PBEsol predicts that MgCd2HgTe4 (Pm) has a formation energy per atom of -0.4 eV per atom. optB88-vdW gives HfTe2 (P63mc) (+1% biaxial strain in the (0001) plane) a density of states N(E) averaged over approximately E_F ± 0.2 eV of 0.204 states/eV per atom, an E_strained − E_unstrained of 1.844 meV/atom and an avg. in-plane stress (+ = tension) of 0.906 GPa. HSE06 predicts that AgPtCuAl (#47) has a B_0 of 150 GPa. MS0 gives InAl2GaP2Sb2 (#6) (lattice fixed to that of InAl2GaAs2Sb2) a computed lowest direct band-gap energy E_dir of 0.493 eV. PET-OMat-S (machine-learned potential) predicts that Ti3Pt3SnSi2 (Imm2) has a B_0 of 153 GPa. PBEsol gives NaLuPo2 (#166) (+2.4% axial strain in the [11-20] direction) (remark: doubtful) an average ε_∞ of 9.456 and a n_∞ (orientational average) of 3.075. r2SCAN+rVV10 predicts that Sn3CSi2 (#44) has a formation energy per atom of 0.5 eV per atom. PET-OMat-S (machine-learned potential) gives CaZrIr (#129) a formation energy per atom of -0.6 eV per atom. rev-vdW-DF2 gives Ba2RuTaO6 (Fm-3m) a total magnetic moment per atom of 0.1 μB per atom. HSE06 predicts that tantalum disilicide (#63) (lattice fixed to that of HfSi2) has a softest optical mode frequency at q = 0 (negative if unstable) of 43.10 cm^-1. PET-OMAD-S (machine-learned potential) predicts that ordered GaP0.6As0.4 (#119) has a Hill shear modulus of 41.77 GPa, a Young's modulus (Voigt–Reuss–Hill average) of 105.1 GPa, an elastic stiffness c11 of 135.9 GPa, an elastic stiffness c12 of 27.66 GPa, an elastic stiffness c13 of 53.75 GPa and an elastic stiffness c33 of 108.9 GPa. mBEEF predicts that Mg4SSe2Te (P-4m2) (remark: doubtful) has a hole effective mass (harmonic mean over directions) of 0.736 m_e.